r²SCAN gives Hf₃Ta₂C₅(101̄10) (No. 166) (remark: on (1 0 −1 10), N next to Hf, H to C) a r2SCAN dissociative adsorption energy of NH₃ (adjacent fragments) of -0.52 eV.
r²SCAN gives UZr₃C₄(100) (No. 214) (remark: on (100), N next to U and Zr, H to C) a r2SCAN dissociative adsorption energy of NH₃ (adjacent fragments) of -0.97 eV.
r²SCAN gives CrB-type nickel monoboride(111) (remark: on (111), nearest to B) a r2SCAN dissociative adsorption energy of NH₃ (adjacent fragments) of -1.31 eV.
r²SCAN predicts that Ca₂ZnN₂(001) (No. 139) (remark: on (001), N next to Ca, H to N) has a r2SCAN dissociative adsorption energy of NH₃ (adjacent fragments) of -0.91 eV.
r²SCAN predicts that the (131) surface of Hf5TiC6 (C2/m) (remark: on (131), N next to Hf, H to C) has a r2SCAN dissociative adsorption energy of NH₃ (adjacent fragments) of -0.56 eV.
r²SCAN gives SrYGa₂As₃(112̄0) (No. 156) (remark: on (11−20), N next to Ga and Y, H to As) a r2SCAN dissociative adsorption energy of NH₃ (adjacent fragments) of -1.66 eV.
r²SCAN gives Sr₃Yb₂As₃(0001) (No. 193) (remark: on (0001), N next to Sr and Yb, H to As) a r2SCAN dissociative adsorption energy of NH₃ (adjacent fragments) of -0.79 eV.
r²SCAN gives Sr₂CaAs₄(010) (No. 43) (remark: on (010), N next to Ca and Sr, H to As) a r2SCAN dissociative adsorption energy of NH₃ (adjacent fragments) of -0.48 eV.
r²SCAN predicts that ScCu₁₄Al(010) (No. 25) (remark: on the ScCu7 side of (010), next to Cu and Sc) has a r2SCAN dissociative adsorption energy of NH₃ (adjacent fragments) of -1.44 eV.
r²SCAN gives the (101) surface of CaMgGe (Pnma) (remark: on (101), N next to Ca and Mg, H to Ca and Ge) a r2SCAN dissociative adsorption energy of NH₃ (adjacent fragments) of -1.62 eV.
r²SCAN predicts that cubic K₂Sn₂O₃(201) (remark: on (201), N next to Sn, H to O) has a r2SCAN dissociative adsorption energy of NH₃ (adjacent fragments) of -1.49 eV.
r²SCAN gives Sc₆As₅Se(011̄8) (No. 160) (remark: on the ScAs side of (01−18), N next to Sc, H to As) a r2SCAN dissociative adsorption energy of NH₃ (adjacent fragments) of -1.82 eV.